rev-vdW-DF2 run on KHCl2 (P21/m) finished: mean distance from the K site to its 9 nearest neighbours = 3.171 Å